## B4O5F2 (space group C2/m, no. 12)
r²SCAN+rVV10 results
remark: elastically unstable
11 component of the elastic stiffness tensor in Voigt notation: 17.6 GPa
12 component of the elastic stiffness tensor in Voigt notation: -1.3 GPa
13 component of the elastic stiffness tensor in Voigt notation: 17.8 GPa
22 component of the elastic stiffness tensor in Voigt notation: 504 GPa
23 component of the elastic stiffness tensor in Voigt notation: 11.3 GPa
33 component of the elastic stiffness tensor in Voigt notation: 24.4 GPa

## NbAs2 (space group C2/m, no. 12)
r²SCAN results
11 component of the elastic stiffness tensor in Voigt notation: 325 GPa
12 component of the elastic stiffness tensor in Voigt notation: 59.1 GPa
13 component of the elastic stiffness tensor in Voigt notation: 69.1 GPa
22 component of the elastic stiffness tensor in Voigt notation: 228 GPa
23 component of the elastic stiffness tensor in Voigt notation: 77.4 GPa
33 component of the elastic stiffness tensor in Voigt notation: 257 GPa

## MgSrBaAsP (space group Cmc2_1, no. 36)
r²SCAN+rVV10 results
11 component of the elastic stiffness tensor in Voigt notation: 95.6 GPa
12 component of the elastic stiffness tensor in Voigt notation: 31.3 GPa
13 component of the elastic stiffness tensor in Voigt notation: 24.2 GPa
22 component of the elastic stiffness tensor in Voigt notation: 79.0 GPa
23 component of the elastic stiffness tensor in Voigt notation: 30.6 GPa
33 component of the elastic stiffness tensor in Voigt notation: 53.6 GPa

## NH7F4 (space group R3c, no. 161)
r²SCAN+rVV10 results
11 component of the elastic stiffness tensor in Voigt notation: 45.9 GPa
12 component of the elastic stiffness tensor in Voigt notation: 24.2 GPa
13 component of the elastic stiffness tensor in Voigt notation: 10.5 GPa
33 component of the elastic stiffness tensor in Voigt notation: 25.8 GPa
44 component of the elastic stiffness tensor in Voigt notation: 4.3 GPa
14 component of the elastic stiffness tensor in Voigt notation: 1.2 GPa

## WSnO4 (space group P2_13, no. 198)
r²SCAN results
11 component of the elastic stiffness tensor in Voigt notation: 42.6 GPa
12 component of the elastic stiffness tensor in Voigt notation: 7.7 GPa
44 component of the elastic stiffness tensor in Voigt notation: 17.1 GPa

## VW5Al2 (space group P-4m2)
r²SCAN results
11 component of the elastic stiffness tensor in Voigt notation: 511 GPa
12 component of the elastic stiffness tensor in Voigt notation: 121 GPa
13 component of the elastic stiffness tensor in Voigt notation: 133 GPa
33 component of the elastic stiffness tensor in Voigt notation: 482 GPa
44 component of the elastic stiffness tensor in Voigt notation: 126 GPa
66 component of the elastic stiffness tensor in Voigt notation: 114 GPa

## MnNiS3 (space group R-3, no. 148)
r²SCAN results
15 component of the elastic stiffness tensor in Voigt notation: 4.9 GPa

## Ti6CrS12 (space group C2/m, no. 12)
r²SCAN results
11 component of the elastic stiffness tensor in Voigt notation: 78.5 GPa
12 component of the elastic stiffness tensor in Voigt notation: 18.7 GPa
13 component of the elastic stiffness tensor in Voigt notation: 31.0 GPa
22 component of the elastic stiffness tensor in Voigt notation: 155 GPa
23 component of the elastic stiffness tensor in Voigt notation: 33.4 GPa
33 component of the elastic stiffness tensor in Voigt notation: 118 GPa

## Cu4Pd3Mn (space group Immm, no. 71)
r²SCAN results
11 component of the elastic stiffness tensor in Voigt notation: 202 GPa
12 component of the elastic stiffness tensor in Voigt notation: 136 GPa
13 component of the elastic stiffness tensor in Voigt notation: 143 GPa
22 component of the elastic stiffness tensor in Voigt notation: 214 GPa
23 component of the elastic stiffness tensor in Voigt notation: 137 GPa
33 component of the elastic stiffness tensor in Voigt notation: 206 GPa

## Rh2HfSc (space group Fm-3m, no. 225)
r²SCAN results
remark: elastically unstable
11 component of the elastic stiffness tensor in Voigt notation: 162 GPa
12 component of the elastic stiffness tensor in Voigt notation: 174 GPa
44 component of the elastic stiffness tensor in Voigt notation: 60.4 GPa

## RhZnCuO4 (space group Imma, no. 74)
r²SCAN results
11 component of the elastic stiffness tensor in Voigt notation: 264 GPa
12 component of the elastic stiffness tensor in Voigt notation: 131 GPa
13 component of the elastic stiffness tensor in Voigt notation: 157 GPa
22 component of the elastic stiffness tensor in Voigt notation: 303 GPa
23 component of the elastic stiffness tensor in Voigt notation: 158 GPa
33 component of the elastic stiffness tensor in Voigt notation: 238 GPa

## La3NTe3 (space group C2/m, no. 12)
r²SCAN+rVV10 results
remark: elastically unstable
46 component of the elastic stiffness tensor in Voigt notation: -10.5 GPa

## CoMnY2Si2C (space group Cm, no. 8)
r²SCAN results
46 component of the elastic stiffness tensor in Voigt notation: 5.5 GPa

## Ir3MgSi7 (space group R-3c, no. 167)
r²SCAN results
11 component of the elastic stiffness tensor in Voigt notation: 311 GPa
12 component of the elastic stiffness tensor in Voigt notation: 120 GPa
13 component of the elastic stiffness tensor in Voigt notation: 118 GPa
33 component of the elastic stiffness tensor in Voigt notation: 315 GPa
44 component of the elastic stiffness tensor in Voigt notation: 80.4 GPa
14 component of the elastic stiffness tensor in Voigt notation: -8.4 GPa

## Pd2Sr3Sb3 (space group Cmcm, no. 63)
r²SCAN+rVV10 results
11 component of the elastic stiffness tensor in Voigt notation: 118 GPa
12 component of the elastic stiffness tensor in Voigt notation: 38.5 GPa
13 component of the elastic stiffness tensor in Voigt notation: 40.0 GPa
22 component of the elastic stiffness tensor in Voigt notation: 98.0 GPa
23 component of the elastic stiffness tensor in Voigt notation: 30.5 GPa
33 component of the elastic stiffness tensor in Voigt notation: 106 GPa

## delafossite CuTaN2 (space group R-3m)
r²SCAN results
11 component of the elastic stiffness tensor in Voigt notation: 390 GPa
12 component of the elastic stiffness tensor in Voigt notation: 97.9 GPa
13 component of the elastic stiffness tensor in Voigt notation: 129 GPa
33 component of the elastic stiffness tensor in Voigt notation: 510 GPa
44 component of the elastic stiffness tensor in Voigt notation: 16.8 GPa
14 component of the elastic stiffness tensor in Voigt notation: 0.3 GPa

## Y6P2TeSe3 (space group C2/m, no. 12)
r²SCAN results
44 component of the elastic stiffness tensor in Voigt notation: 76.9 GPa
55 component of the elastic stiffness tensor in Voigt notation: 41.0 GPa
66 component of the elastic stiffness tensor in Voigt notation: 37.9 GPa
15 component of the elastic stiffness tensor in Voigt notation: 16.4 GPa
25 component of the elastic stiffness tensor in Voigt notation: -9.0 GPa
35 component of the elastic stiffness tensor in Voigt notation: -5.6 GPa

## ZnRh4Hf2Sc (space group R-3m, no. 166)
r²SCAN results
remark: elastically unstable
11 component of the elastic stiffness tensor in Voigt notation: 250 GPa
12 component of the elastic stiffness tensor in Voigt notation: 172 GPa
13 component of the elastic stiffness tensor in Voigt notation: 134 GPa
33 component of the elastic stiffness tensor in Voigt notation: 281 GPa
44 component of the elastic stiffness tensor in Voigt notation: 13.9 GPa
14 component of the elastic stiffness tensor in Voigt notation: -41.9 GPa

## Ba2P7I (space group P2_1/m, no. 11)
r²SCAN+rVV10 results
46 component of the elastic stiffness tensor in Voigt notation: -2.7 GPa

## RuPtP (space group F-43m)
r²SCAN results
11 component of the elastic stiffness tensor in Voigt notation: 528 GPa
12 component of the elastic stiffness tensor in Voigt notation: 119 GPa
44 component of the elastic stiffness tensor in Voigt notation: 56.2 GPa

## CuH10As4O16 (space group P-1, no. 2)
r²SCAN+rVV10 results
24 component of the elastic stiffness tensor in Voigt notation: 13.7 GPa
25 component of the elastic stiffness tensor in Voigt notation: -6.6 GPa
26 component of the elastic stiffness tensor in Voigt notation: -0.8 GPa
34 component of the elastic stiffness tensor in Voigt notation: 7.4 GPa
35 component of the elastic stiffness tensor in Voigt notation: 3.9 GPa
36 component of the elastic stiffness tensor in Voigt notation: -5.9 GPa

## α-FeP4
r²SCAN results
46 component of the elastic stiffness tensor in Voigt notation: 18.9 GPa

## Y2Ni3CuAl4 (space group P-4m2)
r²SCAN results
11 component of the elastic stiffness tensor in Voigt notation: 154 GPa
12 component of the elastic stiffness tensor in Voigt notation: 75.2 GPa
13 component of the elastic stiffness tensor in Voigt notation: 103 GPa
33 component of the elastic stiffness tensor in Voigt notation: 131 GPa
44 component of the elastic stiffness tensor in Voigt notation: 29.3 GPa
66 component of the elastic stiffness tensor in Voigt notation: 31.5 GPa

## Ga8Fe4La (space group I4/mmm, no. 139)
r²SCAN results
11 component of the elastic stiffness tensor in Voigt notation: 189 GPa
12 component of the elastic stiffness tensor in Voigt notation: 66.9 GPa
13 component of the elastic stiffness tensor in Voigt notation: 42.8 GPa
33 component of the elastic stiffness tensor in Voigt notation: 205 GPa
44 component of the elastic stiffness tensor in Voigt notation: 52.4 GPa
66 component of the elastic stiffness tensor in Voigt notation: 52.3 GPa

## Zn6Rh5Mn (space group Immm, no. 71)
r²SCAN results
44 component of the elastic stiffness tensor in Voigt notation: 116 GPa
55 component of the elastic stiffness tensor in Voigt notation: 43.0 GPa
66 component of the elastic stiffness tensor in Voigt notation: 110 GPa

## SnAgLi2 (space group Fm-3m, no. 225)
r²SCAN results
11 component of the elastic stiffness tensor in Voigt notation: 51.2 GPa
12 component of the elastic stiffness tensor in Voigt notation: 43.2 GPa
44 component of the elastic stiffness tensor in Voigt notation: 45.3 GPa

## AgPtScO4 (space group Imma)
r²SCAN results
11 component of the elastic stiffness tensor in Voigt notation: 233 GPa
12 component of the elastic stiffness tensor in Voigt notation: 108 GPa
13 component of the elastic stiffness tensor in Voigt notation: 116 GPa
22 component of the elastic stiffness tensor in Voigt notation: 228 GPa
23 component of the elastic stiffness tensor in Voigt notation: 122 GPa
33 component of the elastic stiffness tensor in Voigt notation: 158 GPa

## Mg6CoVO8 (space group P4/mmm)
r²SCAN+U results
11 component of the elastic stiffness tensor in Voigt notation: 324 GPa
12 component of the elastic stiffness tensor in Voigt notation: 94.0 GPa
13 component of the elastic stiffness tensor in Voigt notation: 98.2 GPa
33 component of the elastic stiffness tensor in Voigt notation: 321 GPa
44 component of the elastic stiffness tensor in Voigt notation: 131 GPa
66 component of the elastic stiffness tensor in Voigt notation: 129 GPa

## LaNiAuAl5 (space group Imm2)
r²SCAN results
44 component of the elastic stiffness tensor in Voigt notation: 51.5 GPa
55 component of the elastic stiffness tensor in Voigt notation: 63.9 GPa
66 component of the elastic stiffness tensor in Voigt notation: 77.2 GPa

## NbON (space group Fdd2, no. 43)
r²SCAN results
11 component of the elastic stiffness tensor in Voigt notation: 313 GPa
12 component of the elastic stiffness tensor in Voigt notation: 150 GPa
13 component of the elastic stiffness tensor in Voigt notation: 223 GPa
22 component of the elastic stiffness tensor in Voigt notation: 394 GPa
23 component of the elastic stiffness tensor in Voigt notation: 160 GPa
33 component of the elastic stiffness tensor in Voigt notation: 436 GPa

## Au5Sr (space group P6/mmm, no. 191)
r²SCAN results
11 component of the elastic stiffness tensor in Voigt notation: 130 GPa
12 component of the elastic stiffness tensor in Voigt notation: 76.9 GPa
13 component of the elastic stiffness tensor in Voigt notation: 89.3 GPa
33 component of the elastic stiffness tensor in Voigt notation: 178 GPa
44 component of the elastic stiffness tensor in Voigt notation: 21.6 GPa

## SrIrPdAl5 (space group Imm2)
r²SCAN results
44 component of the elastic stiffness tensor in Voigt notation: 35.7 GPa
55 component of the elastic stiffness tensor in Voigt notation: 46.7 GPa
66 component of the elastic stiffness tensor in Voigt notation: 62.0 GPa